First-principles data

With rev-vdW-DF2, we obtain for HfSn3S8 (space group No. 65) (pressure: 1.5 GPa) a theoretical band-gap energy of 0.00 eV.